Computed values

crystal, symmetry, theory, remark, result
Re2RuZn2P3, "P2/m, No. 10", r2SCAN+rVV10, -, volume 14.0 Å³ per atom
KNaTiF6, "P63/mmc, No. 194", r2SCAN, -, volume 15.3 Å³ per atom
ReN2 (rhenium dinitride), "P21/c, No. 14", HSE06, -, calculated band gap 0.17 eV
In2W2O5, "P21/c, No. 14", r2SCAN, the magnetic order is undecided, net magnetic moment μ 0.02 μB/atom